DFT results

r2SCAN run on Pd5 Zn1 (C2/m, #12) finished: resistivity times mean free path along worst axis = 12.4 ×10⁻¹⁶ Ω m²